First-principles data

tetragonal CsIF in I4/mmm, #139, (110)-oriented surface, 6.2 Å slab by r²SCAN -> ionization energy 5.5 eV